Calculated properties

CeMgSbN (P4/nmm) was studied in HSE06, where its calculated direct band gap equals 0.82 eV.
alpha-trimagnesium diantimonide was studied in HSE06, where its calculated direct band gap equals 1.82 eV.
monoclinic strontium orthogermanate (P2_1/c) was studied in HSE06, where its calculated direct band gap equals 5.49 eV.
monoclinic Zn2Ba3P4 (C2/m) was studied in HSE06, where its calculated direct band gap equals 0.31 eV.
Within r2SCANh, tetragonal BeAg2SiTe4 (I-4) is found to have a calculated direct band gap of 1.95 eV, a calculated band-gap energy (incl. SOC) of 1.63 eV, a theoretical density of 5.66 g/cm^3 and a formation energy with respect to competing phases of -3 meV/atom.
In experiments on AlF3 (R-3c), the band gap is 11.0 eV (approximate value). Within HSE06, orthorhombic aluminium trifluoride (Cmcm) is found to have a calculated direct band gap of 10.26 eV.
rhombohedral Sr6CdHfB6O18 (R-3) was studied in HSE06, where its calculated direct band gap equals 5.92 eV, its theoretical density equals 4.76 g/cm^3 and its formation energy with respect to competing phases equals 1 meV/atom.
As measured, Bi2ZnB2O7 (phase not stated) has a band gap of 3.03 eV. orthorhombic bismuth zinc oxyborate (Pba2) was studied in HSE06, where its calculated direct band gap equals 3.96 eV and its calculated band-gap energy (incl. SOC) equals 3.43 eV.
AlGeTe3 (P-31m) was studied in HSE06, where its calculated direct band gap equals 1.81 eV and its calculated band-gap energy (incl. SOC) equals 1.44 eV.
Within HSE06, LiLa2TaO6 (P21/c) is found to have a calculated direct band gap of 5.67 eV, a calculated band-gap energy (incl. SOC) of 5.63 eV, a theoretical density of 7.19 g/cm^3 and a formation energy with respect to competing phases of 9 meV/atom.
orthorhombic RhLi3H4 (Cmcm) was studied in HSE06, where its calculated direct band gap equals 1.15 eV.
As measured, CaSiO3 (wollastonite, triclinic, P-1) has a density of 2.8 g/cm³ (specific gravity). Within HSE06, tetragonal monocalcium silicate (I4_1/a) is found to have a calculated direct band gap of 6.41 eV, a theoretical density of 3.50 g/cm^3 and a formation energy with respect to competing phases of 111 meV/atom.
Within HSE06, RbHSeO4 (P212121) is found to have a calculated direct band gap of 6.06 eV.
Within HSE06, 1T-zirconium disulphide is found to have a calculated direct band gap of 2.45 eV.
Within HSE06, trigonal USc2O6 (P-31m) is found to have a calculated direct band gap of 3.39 eV.
CdGe2O5 (P-1) was studied in r2SCAN+rVV10, where its calculated direct band gap equals 2.67 eV.
rhombohedral AlZnSbTe (R3m) was studied in HSE06, where its calculated direct band gap equals 2.00 eV, its theoretical density equals 4.86 g/cm^3 and its formation energy with respect to competing phases equals 11 meV/atom.
Within HSE06, orthorhombic lithium tetrathioantimonate (Pmn2_1) is found to have a calculated direct band gap of 3.43 eV.
Within r2SCAN+U, orthorhombic Li2CoC2O6 (Fdd2) is found to have a calculated direct band gap of 3.81 eV.
trigonal Eu3Si6O9N4 (P3) was studied in HSE06, where its calculated direct band gap equals 2.44 eV.
monoclinic CdCu2SiTeSe3 (Cm) was studied in HSE06, where its calculated direct band gap equals 1.42 eV.
Within HSE06, Ag2FeSiS4 (Pmn21) is found to have a calculated direct band gap of 2.97 eV.
monoclinic MnY4Se7 (Cm) was studied in HSE06, where its calculated direct band gap equals 1.81 eV.
LiAlAs2O7 (C2) was studied in HSE06, where its calculated direct band gap equals 5.70 eV.